First-principles data

tetragonal ordered Hg0.25Zn0.75S (P-4m2, tetragonal), -1.2% biaxial strain parallel to (001) by DFT (PBEsol) (remark: without LO-TO splitting) → ω_max(Γ) 327 cm⁻¹